First-principles data

TaW2Pd (P4/mmm, No. 123) by DFT (r2SCAN) -> energy of formation -0.20 eV/atom
Bi3Nb8N6 (P-3, No. 147) by DFT (r2SCAN) -> energy of formation -0.84 eV/atom